DFT results

When the reaction Na-O + NH3 → Na-NH2 + H-O of one molecule with one Na-O bond in amorphous Na2Si2O5 (at one 2.28 Å bond picked as typical, with the attacked Na bonded to 5 O, and the leaving O to 1 Si and 3 Na at angles of 86°, 99° and 134° to the bond, with the molecule beside it, before it reacts) is calculated with r2SCAN+rVV10 (remark: a learned potential made the glass; other bonds change too), the d(Na–O) between the attacked and leaving atoms is 2.34 Å, the distance between the attacked Na and the N of the molecule is 3.42 Å, the distance between the N of the molecule and the transferred H is 1.03 Å and the interatomic distance between the departing O and the migrating H is 1.83 Å. We ran r2SCAN+rVV10 on La-substituted polar orthorhombic HfO2 with La on 6.25% of cation sites and 1.56% of the O sites vacant to compensate it ((111) film at -1% biaxial strain, one quasi-random Hf30La2O63 cell, uniform polarization reversal with the polar and spacer layers swapping roles) and found that its V_TS per cation is 33.57 Å3 and its calculated band gap E_g (at the transition state) is 4.50 eV.